First-principles data

At the LAK on r2SCAN geometries level, the metal with the most spin at an O vacancy (charge +1) in amorphous Ga-Zn oxide (Ga:Zn = 2:1) (remark: not checked against measurements; a learned potential made the glass; the isotropic part lacks core polarization; such forms are almost never the stable ones; some sites may ionize in a larger cell) shows an isotropic ⁶⁹Ga hyperfine coupling (mean over 23 sites where that is Ga) of 2019 MHz, an isotropic ⁶⁹Ga hyperfine coupling (lowest of 23 sites where that is Ga) of 959 MHz, an isotropic ⁶⁹Ga hyperfine coupling (highest of 23 sites where that is Ga) of 3433 MHz, a scatter (1σ) of the isotropic ⁶⁹Ga hyperfine coupling (over 23 sites where that is Ga) of 808 MHz, an isotropic ⁶⁹Ga hyperfine coupling (mean over the 20 sites where it's bonded to 3 O) of 2122 MHz and an isotropic ⁶⁹Ga hyperfine coupling (mean over the 3 sites where it's bonded to 4 O) of 1335 MHz.

According to transition-state theory on r2SCAN+rVV10, butanethiol adsorbed on hydroxylated wurtzite ZnO(0001), with 5.6 bridging OH per nm² (1.08 nm² cell) (remark: not checked against measurements; includes a rearrangement of the surface; the polar slab has an unscreened field) has a k$_{B}$ T² d ln k$_{des}$/dT for molecular desorption at 250 °C of 0.85 eV, a log₁₀ of the Arrhenius prefactor for desorption of the intact molecule, in s⁻¹, at 250 °C of 17.3, a log10 k$_{des}$ (k$_{des}$ in s⁻¹) for desorption of the intact molecule at 150 °C of 7.1, a log10 k$_{des}$ (k$_{des}$ in s⁻¹) for desorption of the intact molecule at 250 °C of 9.1, a log10 k$_{des}$ (k$_{des}$ in s⁻¹) for desorption of the intact molecule at 350 °C of 10.4 and a log10 k$_{des}$ (k$_{des}$ in s⁻¹) for desorption of the intact molecule at 450 °C of 11.3.

At the DFT (r2SCAN) level, Zn on La's site in hexagonal La2O3 (space group P-3m1) shows a net atomic charge of Zn from Bader analysis, defect charge state +1 of 1.29 e, a net atomic charge of Zn from Bader analysis, defect charge state -1 of 1.27 e and a net atomic charge of Zn from Bader analysis, defect charge state -3 of 0.13 e.

At the r2SCAN + T-matrix and Boltzmann transport level, H at an interstitial site in AlN (charge state -1, free-carrier scattering neglected, directionally averaged) (remark: this method missed its lab check on dopants that give free carriers; the defect's scattering is probably a little low) shows a lattice thermal conductivity at 300 K for a defect concentration of 1 × 10¹⁷ cm⁻³ of 344 W/(m·K), a κ$_{lat}$(300 K) at a defect concentration of 1×10¹⁸ cm⁻³ of 343 W/(m·K), a κ$_{lat}$(300 K) at a defect concentration of 1×10¹⁹ cm⁻³ of 333 W/(m·K), a phonon thermal conductivity at 300 K and a defect density of 1 × 10²⁰ cm⁻³ of 267 W/(m·K) and a lattice part of the thermal conductivity at 300 K with 1 × 10²¹ defects per cm³ of 127 W/(m·K).

According to PBE0-D3(BJ)//ωB97X-D3(BJ), the gas-phase ion-pair formation e⁻ + SeEtCl → SeCl⁻ + C2H5⁺ + e⁻ (remark: not checked against measurements) has a thermodynamic threshold (T = 0 K) of 8.37 eV.

At the r2SCAN+rVV10 level, a single Mn adatom on Ir(111) shows a nearest-neighbor Ir distance at the saddle point of the minimum-barrier hop of 2.46 angstrom, a height above the topmost atom of the clean surface at the saddle point of the lowest-barrier hop of 2.02 angstrom, a Bader charge at the saddle point for the most favorable hop of 0.82 e and an adatom local spin magnetic moment, magnitude, by Hirshfeld analysis at the saddle of the minimum-barrier hop of 4.52 Bohr magnetons.

At the r2SCAN-D4//ωB97X-D3(BJ) level, the gas-phase dissociative electron attachment e⁻ + InCl(NMe3) → In(NMe3)⁻ + Cl (remark: not checked against measurements) shows a thermodynamic threshold (T = 0 K) of 4.39 eV.

At the HSE06 on r2SCAN geometries level, an O atom (bonded to 1 In and 2 Ga; 3.37 Å from the defect) at an O vacancy (charge 0; the missing O was bonded to 2 In and 1 Ga; nearest metals Ga at 1.6 Å, In at 1.9 Å, In at 2.4 Å, Ga at 3.0 Å and Ga at 3.4 Å) in amorphous InGaO_x (In/Ga = 1/2) (remark: such values missed their lab check; a learned potential made the glass) shows a C_Q(¹⁷O) of 5.63 MHz.

According to RPBE//rev-vdW-DF2, TiCl$_{4}$* dissociation to TiCl$_{3}$* + Cl* over Si-terminated TiSi(210) (lattice constants b < c < a) has a forward barrier E$_{a}$,fwd, referenced to the adsorbed reactant of 0.31 eV and a transition-state energy relative to the gas-phase reactant of -0.48 eV.

At the transition-state theory on rev-vdW-DF2//r2SCAN+rVV10 level, the reaction Hf(NEtMe)4 → C12H31HfN4* + H* (by C-H scission; Hf(NEtMe)4 = tetrakis(ethylmethylamido)hafnium) at a full inhibitor layer of butanethiol (bound by BuSH → C4H9* + S* + ½ H2; 2.7 per nm²), less one molecule per cell, on bare W(110) slab (1.48 nm² supercell, gas pressure 10 Pa) (remark: not checked against measurements; a product has no bond to the surface, and might desorb; assumes that the H is carried off; with estimated vibrations) shows a base-10 logarithm of the per-site net rate in s⁻¹ at 150 °C, assuming no competing reactions of 1.3, a base-10 logarithm of the per-site net rate in s⁻¹ at 250 °C, assuming no competing reactions of -0.3 and a base-10 logarithm of the per-site net rate in s⁻¹ at 350 °C, assuming no competing reactions of -1.4.

At the ωB97M-V//r2SCAN+rVV10 level, the reaction N-H* + Mo(NMe2)4 → N-Mo(NMe2)3* + HNMe2 (Mo(NMe2)4 = tetrakis(dimethylamido)molybdenum) on non-crystalline Si$_{3}$N$_{4}$ with 4.3 surface NH$_{2}$ and 4.3 surface NH per square nanometer (1.16 nm² surface unit cell) (remark: not checked against measurements; a structure isn't fully relaxed; its edge-sharing tetrahedra may be unusually reactive; one patch of a glass that a learned potential made; the gaseous product is hardly bound there; the slab has a lower form) shows an energy of the adsorbed products relative to the separated reactants of -0.53 eV.

According to a collision-limit estimate on ωB97M-V//PBE0-D3(BJ), the gas-phase reaction Hf(OMe)4(NMe3) → Hf(OMe)4 + NMe3 (remark: not checked against measurements) has a log10 of an upper bound on the high-pressure rate constant in s⁻¹ at 200 °C of 9.9, a log10 of an upper bound on the high-pressure rate constant in s⁻¹ at 300 °C of 11.3 and a log10 of an upper bound on the high-pressure rate constant in s⁻¹ at 400 °C of 12.3.

According to PBEsol + transition-state theory with r2SCAN vibrations, Rh$_{2}$Si (space group Pnma, #62) (Si-rich by 0.2 at.%) (remark: the same calculation in r2SCAN missed its lab check on diffusion in compounds; a lower path may exist) has an E$_{a}$(Si, ∥ c, 300 °C) for net transport, non-tracer of 1.68 eV, a base-10 logarithm of the net-transport diffusion coefficient of silicon along [001], as distinct from its tracer value, in cm²/s at 100 °C of -28.2, a base-10 logarithm of the net-transport diffusion coefficient of silicon along [001], as distinct from its tracer value, in cm²/s at 300 °C of -20.2 and a base-10 logarithm of the net-transport diffusion coefficient of silicon along [001], as distinct from its tracer value, in cm²/s at 400 °C of -18.0.

At the LDA on r2SCAN+rVV10 geometries level, an unsupported 4-cation-layer slab model of the rutile (P42/mnm) GeO$_{2}$ (110) surface (2×1 supercell, 2 × (NH substituted for O) per 36 Å² cell on each surface) (remark: not checked against measurements; sensitive to the arrangement of H) shows an absolute value of the vacuum-level discontinuity across the film of 0.01 eV.

According to rev-vdW-DF2//r2SCAN+rVV10, hexafluoroacetylacetone (enol) adsorbed on a free sheet of graphene (adsorbed without dissociation, 0.77/nm²) (remark: not checked against measurements) has an adsorbate binding energy E$_{b}$ (more negative = stronger binding) of -0.54 eV.

At the binary-encounter-Bethe (BEB) theory on Hartree-Fock orbitals with an ωB97M-V threshold level, gaseous In(OAc) (name: (acetato)indium) (remark: not checked against measurements) shows an electron-impact total ionization cross section (TICS) at 10 eV of 0.193 Å², an electron-impact total ionization cross section (TICS) at 12 eV of 0.580 Å², an electron-impact total ionization cross section (TICS) at 15 eV of 1.47 Å², an electron-impact total ionization cross section (TICS) at 20 eV of 3.44 Å², an electron-impact total ionization cross section (TICS) at 30 eV of 6.58 Å² and an electron-impact total ionization cross section (TICS) at 50 eV of 9.68 Å².

According to DFT (r2SCAN), a Zn atom (bonded to 4 O and 1 H; to 4 O without the defect; 2.19 Å from the defect) at interstitial H (charge -1; as H on metal; nearest metals Zn at 1.7 Å, Ga at 1.8 Å, Zn at 2.2 Å, Ga at 2.9 Å and Ga at 3.1 Å) in InGaZnO$_{4}$ (amorphous, low density, 5.53 g/cm³) (remark: such values missed their lab check; a learned potential made the glass; usually not the lowest form at this charge) has a ⁶⁷Zn NMR quadrupolar coupling parameter C_Q of 9.0 MHz and a η (EFG) of 0.81.

At the dielectric-dependent range-separated hybrid r2SCAN level, As substituting for Se in free-standing monolayer 2H-MoSe$_{2}$ (remark: such values missed their lab check) shows a (0/−) CTL above the VBM of 0.82 eV, a (0/−) CTL below the CBM of 1.62 eV and a (0/-1) charge transition level relative to the vacuum level of -5.17 eV.

At the RPBE on rescaled r2SCAN geometries level, the O-O pair (interstitial O) in Ru (space group P6$_{3}$/mmc, #194) (supercell with 96 lattice sites) (remark: not checked against measurements; the interaction reaches far, so further shells and periodic images may matter) shows a binding energy E$_{b}$ in the most energetically favorable arrangement identified (positive values indicate attraction) of 0.424 eV.

According to HSE06 on r2SCAN geometries, an O atom (bonded to 1 In, 1 Ga and 1 Zn; 2.69 Å from the defect) at interstitial H (charge +1; as a hydroxyl; nearest metals Ga at 2.4 Å, Zn at 2.5 Å, Zn at 2.6 Å, Zn at 2.8 Å and Ga at 2.9 Å) in amorphous In-Ga-Zn oxide (In:Ga:Zn = 1:1:2) (remark: such values missed their lab check; a learned potential made the glass; the sign means little, as η is near 1) has a C_Q(¹⁷O) of 3.84 MHz.

According to r2SCAN on HSE06 geometries, an O monovacancy next to C at the O position in monoclinic ZrO$_{2}$ (charge -1, spin 1/2, on the O site with 4 Zr at a mean 2.21 Å and the O site with 3 Zr at a mean 2.09 Å, about C1 symmetry, nucleus: O with 3 Zr at 2.04 to 2.16 Å, 3.79 Å from the atom with the most spin) (remark: in a test radical the isotropic part was over 25% off the all-electron value) has a ¹⁷O A$_{iso}$ of -6.72 MHz and a ¹⁷O dipolar hyperfine coupling T (A∥ = a$_{iso}$ + 2T) of -1.87 MHz.

According to a collision-limit estimate on CCSD(T)//PBE0-D3(BJ), the gas-phase reaction Ni(PF3)4 → Ni(PF3)3 + PF3 (remark: not checked against measurements) has a log10 of an upper bound on the high-pressure rate constant in s⁻¹ at 200 °C of 3.8, a log10 of an upper bound on the high-pressure rate constant in s⁻¹ at 300 °C of 6.9 and a log10 of an upper bound on the high-pressure rate constant in s⁻¹ at 400 °C of 9.1.

According to r2SCAN+rVV10, the initially bare InP(110) surface at HBr coverage of 4.1 nm⁻² (surface unit cell of 1.47 nm²) (remark: this method missed its lab check on level shifts) has a shift of the vacuum level from the unmodified surface, relative to the potential deep in the slab of 1.07 eV.

According to r2SCAN-D4//ωB97X-D3(BJ), gaseous TaO(OMe)3 (name: trimethoxooxotantalum) (remark: not checked against measurements; the ion is at best metastable) has an AEA of -0.22 eV and an E(neutral) − E(anion) at the anion's equilibrium geometry of 1.33 eV.